DFT results

Crystal & Symmetry & System & Theory & Remark & Result \\
\hline
CoBaP$_2$O$_7$ & P$\bar{1}$, triclinic & - & PBEsol+DMFT & - & largest long-lived d-shell local moment in the paramagnetic state 2.892 μ_B; largest instantaneous d-shell magnetic moment 2.912 μ_B \\
Pb$_7$S$_3$Se$_4$ & C2/m, monoclinic & bromine substituting for sulfur (site 1 of 2), substitution level 1/9 & PET-OMat-S (machine-learned potential) & - & substitutional energy -0.44 eV \\
BaAg2BiAs & P4/nmm & (100) surface, 4.7 Å film & MACE-MPA-0 (machine-learned potential) & - & γ$_{surf}$ 0.52 J/m^2 \\
AgSr$_8$ & I4/mmm, tetragonal & (100)-oriented surface, film thickness 13.7 Å & DFT (PBEsol) & - & γ$_{surf}$ 0.36 J/m^2 \\
Rh$_9$Sc$_2$La & C2/m, monoclinic & - & DFT (PBEsol) & - & volume per atom 16.4 A^3/atom \\
chalcopyrite CdSiSb$_2$ & - & gallium substituting for silicon, substitution level 1/8 & SCAN+rVV10 & doubtful: it includes the strain energy of another functional's geometry & substitutional energy -0.38 eV \\
Li5CuO4 & - & (100) film, about 10 Å thick (on the ordered crystal's own axes), with K for the outermost Li & DFT (r2SCAN) & - & calculated bandgap energy 0.55 eV \\
Mo2S3Te & - & W substituting for Mo (next to 4 S and 2 Te) in a sheet, 1 in 12 & HISS & - & calculated widest band gap in the vicinity of the Fermi level 1.933 eV; calculated highest occupied to lowest unoccupied eigenvalue gap 1.933 eV \\
Cr$_2$Ti$_2$C$_3$N & R$\bar{3}$m, rhombohedral & neutral titanium antisite on the chromium site, supercell size: 32 atoms & r2SCAN+rVV10 & - & density of states within about 0.4 eV of the Fermi energy 0.456 states/eV per atom \\
Ni$_3$CuSr$_2$P$_4$ & P$\bar{4}$m2, tetragonal & neutral phosphorus-site vacancy (site 1 of 3), pure-element reservoirs, 30-atom supercell & DFT (r2SCAN) & - & formation energy 1.16 eV \\
CuMn$_2$Ge & P4/mmm, tetragonal & - & DFT (r2SCAN) & - & unit cell dimension a 3.779 Å; lattice parameter c 3.692 Å \\
Ru$_2$Mg$_2$P & P4/mbm, tetragonal & - & PET-OMAD-S (machine-learned potential) & - & elastic constant C$_{44}$ 39.88 GPa; polycrystalline Poisson's ratio ν (Hill average) 0.304; longitudinal sound speed in the polycrystalline material 5.953 km s⁻¹; shear sound speed (polycrystalline) 3.158 km s⁻¹; θ$_D$^el 420.8 K \\